Within r2SCAN+D3(BJ), MgPdCuO4 (space group Imma) is found to have a maximum local spin moment of 0.676 Bohr magnetons.
Vac<sub>In</sub><sup>×</sup> (site 1 of 4) in rhombohedral In<sub>4</sub>Al<sub>4</sub>PAs<sub>7</sub> (space group R3m) (48 atoms/cell) was studied in r2SCAN+D3(BJ), where its maximum local spin moment equals 0.415 Bohr magnetons.
Within MS1, trirutile Ta<sub>2</sub>VO<sub>6</sub> (remark: not the ground state) is found to have a maximum local spin moment of 2.455 Bohr magnetons.
The (11-20) surface of hexagonal CsVCl3 (space group P63/mmc) (10.8 Å film) was studied in HSEsol (remark: not the ground state), where its maximum local spin moment equals 2.640 Bohr magnetons.
monoclinic BaSrCo<sub>4</sub>O<sub>6</sub> (space group C2/m) was studied in r²SCAN, where its maximum local spin moment equals 0.919 Bohr magnetons.
A (11-20) slab of rhombohedral CrAlF<sub>6</sub> (space group R-3) (5.0 Å slab) was studied in HSE06, where its maximum local spin moment equals 2.430 Bohr magnetons.
Within HSE06, O<sub>F</sub> in perovskite potassium iron trifluoride (16.7% O doping) (remark: doubtful: the result may have an error that comes from the set-up or the analysis) is found to have a maximum local spin moment of 3.831 Bohr magnetons.
Within r²SCAN, orthorhombic Sr<sub>4</sub>MoAlO<sub>8</sub> (space group Cmmm) (remark: doubtful: differences from other cells or methods may come from unequal k-meshes, smearings or other settings) is found to have a maximum local spin moment of 0.588 Bohr magnetons.